DFT results

The band of the O-H stretch of OH bonded to Hf and Mo (one mode per cell) at the reacting site after the step O-MoF5* + H2O → O-MoF4(OH)* + HF (earlier: MoF6 binds at O-H and loses F as HF) on hydroxylated monoclinic HfO$_{2}$($\bar{1}$11) with terminal and bridging OH densities of 2.3 and 2.3 nm⁻² respectively (1.3 nm² per periodic cell) was studied in PBEsol (remark: not checked against measurements; other bonds also changed, which the equation doesn't show; the product may have lower forms; rough, from few k-points), where its IR intensity per cell summed over both in-plane directions equals 60 km/mol.
An O atom (bonded to 1 Ga and 2 Zn; 3.06 Å from the defect) at an O vacancy holding two H (charge 0; as two H on metals; the missing O was bonded to 4 Zn; nearest metals Zn at 1.6 Å, Zn at 2.1 Å, Zn at 2.1 Å, Zn at 2.7 Å and Zn at 3.5 Å) in amorphous gallium-zinc oxide (1:5 Ga:Zn) was studied in HSE06 on r2SCAN geometries (remark: such values missed their lab check; a learned potential made the glass; includes a lasting rearrangement of the glass), where its NQCC C_Q for ¹⁷O equals 5.24 MHz.
Within r2SCAN on HSE06 geometries, the titanium-oxygen pair (Ti$_\text{Si}$–O$_\text{i}$) in 4H-SiC in No. 186 (4H, Si(k) site, q = +1, S = 1/2, approx. Cs symmetry) is found to have an integrated spin density summed over all C sites of 0.75 electrons, an integrated spin density summed over all O sites of 0.07 electrons, an integrated spin density summed over all Si sites of 0.05 electrons and an integrated spin density summed over all Ti sites of 0.13 electrons.
Within HSE06, tetragonal P42/nmc ZrO$_{2}$ with Sc substituting 6.25% of the cation sites and Cl substituting 3.12% of the anion sites (σ = 0, single SQS configuration, Zr$_{30}$Sc$_{2}$O$_{62}$Cl$_{2}$) (remark: not checked against measurements; the tetragonal cell is distorted, and is tetragonal only on average) is found to have a pseudocubic short-axis length of 5.120 angstrom, an intermediate axis length of the pseudocubic unit cell of 5.132 angstrom and a pseudocubic long-axis length of 5.294 angstrom.
Within HISS, a normal Al–O bond near the interface of SiO$_{2}$ with the polar faces of Al$_{0.25}$Ga$_{0.75}$N (0.1 Å into the amorphous SiO2 from interface 1, the metal face, (0001), of Al0.25Ga0.75N against SiO2, total charge 0, reaction: Al-O + H2O → Al-OH + H-O) (remark: one path at one site in one model; may include a change elsewhere in the stack; not checked against measurements) is found to have an energy barrier from the initial state to the transition state of 2.43 eV, a reverse reaction barrier of 0.16 eV and a reaction energy ΔE$_{r}$ (E$_{FS}$ − E$_{IS}$) of 2.27 eV.
Mn transport along the Σ5 (001) twist grain boundary in fcc Cu was studied in r2SCAN (remark: this method missed its lab check; may depend on the cell's width), where its Q ∥ [$\bar{1}$30] (incl. any defect formation) equals 1.01 eV, its activation energy in the easiest direction minus the bulk value equals -0.97 eV and its segregation-corrected activation energy difference, Q$_{gb}$ + E$_{seg}$ − Q$_{bulk}$ (easiest direction) equals -1.22 eV.
Within DD-PBE0 on HSE06 geometries, germanium at the magnesium position in periclase (MgO) (charge +1, spin 1/2, about Oh symmetry, nucleus: Mg with 6 O at 2.07 to 2.15 Å, 4.24 Å from the atom with the most spin, mean of 6 alike) (remark: this charge is never the stable one) is found to have a ²⁵Mg NQCC of 1.92 MHz and a spin density integrated over the atom's Voronoi cell of 0.008 electrons.
Within LDA on r2SCAN+rVV10 geometries, a polar Pca2_1 HfO$_{2}$(111) slab between the (0001) faces of two ruthenium electrodes shorted together (6 cation planes thick, hcp Ru strained to fit the film, abrupt single-domain model, polarization counted from cubic fluorite, with 1 O added for each outermost cation at its top interface, polarized toward the top interface) (remark: not checked against measurements) is found to have an E$_{⊥}$ in the film (normal to the film plane, negative if opposing P) of 5.2 MV/cm.
Within HSE06 on r2SCAN geometries, an O atom (bonded to 3 In at 2.06 to 2.17 Å) in amorphous indium-zinc oxide (5:1 In:Zn) (non-defective cell, melt-quench realization 5) (remark: such values missed their lab check; a learned potential made the glass) is found to have a NQCC C_Q for ¹⁷O of 5.59 MHz.
Ru(10$\bar{1}$1) with one Ru atom 2.3 Å below the surface replaced by As was studied in RPBE on rescaled rev-vdW-DF2 geometries (remark: the same calculation in rev-vdW-DF2 missed its lab check on pure metals), where its E$_{subst}$ for As replacing Ru, with μ(As) = E(AsH$_{3}$, gas) − (3/2)E(H$_{2}$, gas) and μ(Ru) = E(solid Ru) per atom equals 0.67 eV and its E$_{seg}$ (vs. equivalent site 4.4 Å deep, negative when this site is preferred) equals 0.24 eV.
Within r2SCAN-D4/SMD//B3LYP-D4, the aqueous oxidation of the Si-As bond of SiH2(OH)-AsH2 (a cluster model of arsenic-doped silicon) by H2O2 with F⁻ (3 further explicit waters, etchant at 1 mol/L, its parts already together, multistep oxidation) (remark: this method missed its lab check) is found to have a Gibbs free energy barrier at 25 °C (largest rise from the reactants or any preceding minimum) of 40.3 kJ/mol and a decadic logarithm of the Eyring–Polanyi rate per bond in s⁻¹ at 25 °C with the pre-formed etchant complex at 1 mol dm⁻³ of 5.7.
Within LAK on r2SCAN geometries, an O atom (bonded to 3 Ga; 3.71 Å from the defect) at interstitial H (charge -1; as a hydroxyl; nearest metals Ga at 2.4 Å, Zn at 2.5 Å, Zn at 2.7 Å, Ga at 3.2 Å and Ga at 3.2 Å) in amorphous gallium-zinc oxide (2:1 Ga:Zn) (remark: such values missed their lab check; a learned potential made the glass; metals trap two of the electrons) is found to have a NQCC C_Q for ¹⁷O of 4.60 MHz.